Calculated properties

- Hf$_2$ZrGe$_2$ (P4/mbm): r²SCAN mean linear thermal expansion at 300 K in the full quasi-harmonic approximation by r2SCAN 8.6 10⁻⁶/K, share of the positive part of the expansion at 300 K that modes with a negative Grüneisen parameter cancel, by r2SCAN 0.00 %
- HfBi$_2$ (Pnnm): r2SCAN+rVV10 mean linear thermal expansion at 300 K in the full quasi-harmonic approximation by r2SCAN 12.0 10⁻⁶/K, share of the positive part of the expansion at 300 K that modes with a negative Grüneisen parameter cancel, by r2SCAN 0.00 %, adiabatic warming under pressure at 300 K by r2SCAN with dispersion forces 6.49 K/GPa